DFT results

amorphous Hf18Al12Si5.3O64.7 by r2SCAN+rVV10 (remark: a learned potential made the glass) => density 6.601 g/cm³, Young's modulus 143 GPa, mean coordination of the cations 5.43, mean bond length 1.971 Å, formation energy -3.43 eV/atom
amorphous Hf20.8Y12.9Al2.2O64.2 by r2SCAN+rVV10 (remark: a learned potential made the glass) => density 7.704 g/cm³, Young's modulus 131 GPa, mean coordination of the cations 6.36, mean bond length 2.170 Å, formation energy -3.77 eV/atom